Calculations on SiH2* dissociation to SiH* + H* at the (10-11) surface of ruthenium with rev-vdW-DF2 (remark: this method missed its lab check) yield a forward barrier E_a,fwd, referenced to the adsorbed reactant of 0.05 eV.